Simulation summary

Within r²SCAN, Pb4SnTe5 (Immm) (remark: doubtful) is found to have a hole mass (harmonic mean over directions) of 0.097 m_e.

Within rVV10, titanium at the vanadium position (site 1 of 2) in VSb2Se4 (P-1) (substitution level 1/4) is found to have a density of states within about 0.4 eV of the Fermi level of 0.543 states/eV per atom, a spin polarisation near the Fermi level of 57.27 %, a net spin moment of the cell of 10.76 μB and a largest spin moment on one atom of 2.495 μB.

The (11-20) surface of Cs2NaFeH6 (P-3m1) (6.2 Å film) was studied in PBEsol, where its net moment equals 0.10 μB/atom.

Copper at the zinc position (site 1 of 2) in willemite-type zinc germanate (substitution level 1/12) was studied in r²SCAN, where its lattice constant a equals 14.21 Å, its lattice constant c equals 9.489 Å, its mean distance from the doped site to its 4 nearest neighbours equals 1.949 Å and its change in volume per atom equals -0.395 %.